r2SCAN+rVV10 gives a Pca2_1 HfO2 (001) slab in vacuum (12 cation layers) (P ∥ c, OH⁻(ads) on the P+ face and H⁺(ads) on the P− face, 1 of each per 26 Å² cell) (remark: not checked against measurements) a mean cation–anion bond length in cation layer 7 (numbered from the positively polarized face) of 2.131 angstrom, a mean cation–anion bond length in cation layer 8 (numbered from the positively polarized face) of 2.131 angstrom, a mean cation–anion bond length in cation layer 9 (numbered from the positively polarized face) of 2.131 angstrom, a mean cation–anion bond length in cation layer 10 (numbered from the positively polarized face) of 2.131 angstrom, a mean cation–anion bond length in cation layer 11 (numbered from the positively polarized face) of 2.131 angstrom and a mean cation–anion bond length in cation layer 12 (numbered from the positively polarized face) of 2.095 angstrom.